formula, space group, theory, mean atomic volume [Å^3/atom]
LaAg(IO3)4, Cc, r2SCAN+rVV10, 15.9
NiSi64, P-43m, r2SCAN, 19.9
Sr3Ni2In3, C2/m, r2SCAN, 27.2
Pu2Br3Cl, C2/m, r2SCAN+rVV10, 31.7
CaZn5Ga2, Immm, r2SCAN, 17.4
Zr6SiBi2, P-62m, r2SCAN, 22.5
C14H11NO2, P-1, r2SCAN+rVV10, 8.7
CdAl4S7, Pmn21, r2SCAN+rVV10, 25.1
Y4Ga3Si, Pmm2, r2SCAN, 23.3
BaCaPd2Zn2, P-3m1, r2SCAN, 23.6
CsTiSe2S, P-1, r2SCAN+rVV10, 30.2
Ni2GaAl2, P-3m1, r2SCAN, 13.6
MnNi2Pt9, P4/mmm, r2SCAN, 14.5
MgAg2Au2, C2/m, r2SCAN, 17.4
beta-ThNi2P2, -, r2SCAN, 15.1
LiBaScS3, Cmcm, r2SCAN, 21.8
Sc8Sb, I4/mmm, r2SCAN, 24.0
FrNaPbF6, P312, r2SCAN, 22.1
K6Cl5F, C2/m, r2SCAN+rVV10, 28.2
Ag7BiSe6, R3, r2SCAN, 23.8
Ca3Cu2Ga4, C2/m, r2SCAN, 20.8
Rb2LaPuSe4, P2/m, r2SCAN+rVV10, 32.7
UScPo3, Cmcm, r2SCAN+rVV10, 32.5
TmHIBr, R3m, r2SCAN+rVV10, 23.3
LaPt3Ge, P4mm, r2SCAN, 19.4
HfMnPt2, P4/mmm, r2SCAN, 16.6
C8H20I4N2Pb, P21/c, r2SCAN+rVV10, 13.1
CsMnHfS3, Cmcm, r2SCAN, 24.7
cubic double perovskite Cs2AgInBr6, -, r2SCAN+rVV10, 32.9
SrPdNpSe3, P21/m, r2SCAN+rVV10, 25.8
LaAu2Al4Si, P4/nmm, r2SCAN, 19.2
GeNb2O6, R3, r2SCAN, 13.6